Within r²SCAN+rVV10, monoclinic C18H16Br2N4 [P21/c] is found to have an electrons per atom (filled shells, Br 4p) of 5.0 and a band centre from the valence band top (filled shells, Br 4p) of -2.86 eV.